transition-state theory on HSE06-D3(BJ)//r2SCAN+rVV10 run on amorphous Si3N4 with 4.3 NH2 and 4.3 NH per nm², reaction [C4H8O]* + Ru(chd)(CO)3 → [C4H8O]Ru(chd)(CO)2* + CO (Ru(chd)(CO)3 = tricarbonyl(1,3-cyclohexadiene)ruthenium) at a full inhibitor layer of butanal (bound by butanal → C4H8O*; 0.9 per nm²), 1.16 nm² cell, gas at 10 Pa (remark: not checked against measurements; a structure isn't fully relaxed; from a constrained structure, not a true saddle; its edge-sharing tetrahedra may be unusually reactive; one patch of a glass that a learned potential made; the slab has a lower form; with estimated vibrations) finished: log10(k/s⁻¹) from the adsorbed state at 250 °C = -29.0
transition-state theory on HSE06-D3(BJ)//r2SCAN+rVV10 run on amorphous SiO2 with a methylated surface, used as a model of SiOCH, having 2.8 Si-CH3 and 1.4 OH per square nanometer, reaction O-H* + Si(OH)(OtBu)3 → O-Si(OtBu)3* + H2O (Si(OH)(OtBu)3 = tris(tert-butoxy)(hydroxy)silane), 1.45 nm² slab cell, gas phase at 10 Pa (remark: r2SCAN+rVV10 missed its lab check on sticking probabilities; one patch of a glass that a learned potential made; the slab may have a lower form; with estimated vibrations) finished: log10(k/s⁻¹) from the adsorbed state at 250 °C = -4.4
transition-state theory on rev-vdW-DF2//r2SCAN+rVV10 run on amorphous Al2O3 film surface with an areal OH density of 7.2/nm², reaction O-H* + MoCl5 → O-MoCl4* + HCl at a full inhibitor layer of benzenethiol (bound by PhSH + OH* → C6H5S* + H2O; 2.7 per nm²), less one molecule per cell,, 1.11 nm² slab cell, gas phase at 10 Pa (remark: not checked against measurements; one patch of a glass that a learned potential made; the slab has a lower form; with estimated vibrations) finished: log10(k/s⁻¹) from the adsorbed state at 400 °C = 2.6
transition-state theory on optB88-vdW//r2SCAN+rVV10 run on pristine Ru(0001), reaction tBuCOOH → C5H9O2* + H* (by C-H scission; tBuCOOH = pivalic acid), 1.01 nm² slab cell, gas phase at 10 Pa (remark: r2SCAN+rVV10 missed its lab check on sticking probabilities; with estimated vibrations) finished: log10(k/s⁻¹) from the adsorbed state at 250 °C = 4.3
transition-state theory on ωB97M-V//r2SCAN+rVV10 run on amorphous HfO2 film surface with an areal OH density of 6.7/nm², reaction [C5H9O2]* + HfCp(NMe2)3 → NMe2* + [C5H9O2]Hf(C5H5)(NMe2)2* (HfCp(NMe2)3 = (cyclopentadienyl)tris(dimethylamido)hafnium) at a full inhibitor layer of pivalic acid (bound by tBuCOOH + OH* → C5H9O2* + H2O; 3.3 per nm²), 1.19 nm² slab cell, gas phase at 10 Pa (remark: not checked against measurements; from a constrained structure, not a true saddle; one patch of a glass that a learned potential made; with estimated vibrations) finished: log10(k/s⁻¹) from the adsorbed state at 250 °C = -16.3